{"formula": "Hf2TiNbO8", "sg": "No. 8", "xc": "GGA-PBEsol", "average distance from the Nb site to the atoms in its nearest-neighbour shell [Å]": 1.822}
{"formula": "SnPbSeTe", "sg": "No. 31", "case": "at 3 GPa", "xc": "B3LYP", "computed smallest direct gap [eV]": 1.456}
{"formula": "PbCr2SiO6", "sg": "P4mm", "case": "on the lattice of PbCr2GeO6", "xc": "DFT-LDA", "net magnetic moment μ [μ_B/atom]": 0.4}
{"formula": "HfZrO4", "sg": "Cmmm", "case": "-2% biaxial strain in the (001) plane", "xc": "GGA-PBEsol", "low-frequency dielectric constant": 30, "observed": "Hf0.5Zr0.5O2 (alloy, Pca21): static permittivity = 33.66 (at 100 kHz, 12 nm ALD ferroelectric film between TiN electrodes, annealed at 500 °C, from butterfly-shaped voltage sweep, capacitance-voltage)"}
{"formula": "Ni2SbBr", "sg": "No. 115", "xc": "GGA-PBEsol", "volume per atom [Å^3/atom]": 20}
{"formula": "TaNbP2", "sg": "No. 5", "xc": "r²SCAN", "heat of formation [eV/atom]": -1.1}
{"formula": "Si9Ge3N16", "sg": "No. 1", "case": "-1.5% biaxial strain in the (100) plane", "xc": "PET-OMat-S (machine-learned potential)", "energy difference ΔE with respect to the unstrained lattice [meV/atom]": 6.856, "mean in-plane normal stress in the tension-positive convention [GPa]": -6.619}
{"formula": "CuAu-ordered GaAlN2", "case": "-1% biaxial strain in the (001) plane", "xc": "HSE06@PBE", "computed smallest direct gap [eV]": 4.006}
{"formula": "K2Ge2CS", "sg": "No. 156", "xc": "GGA-PBE", "heat of formation [eV/atom]": 0.2}
{"formula": "GeSi7", "sg": "No. 6", "case": "+3% shear strain between [010] and [100]", "xc": "GFN1-xTB (tight binding)", "computed smallest direct gap [eV]": 0.380}
{"formula": "GaScO3", "sg": "No. 161", "xc": "GGA-PBE", "heat of formation [eV/atom]": -2.6}
{"formula": "SnCuO2", "sg": "No. 99", "xc": "PBE+D3(BJ)", "density ρ [g/cc]": 5.870, "mean nearest-neighbour (NN) spacing [Å]": 2.031, "length of lattice vector a [Å]": 3.850, "average Cu-site bond length (4 nearest neighbors) [Å]": 1.955}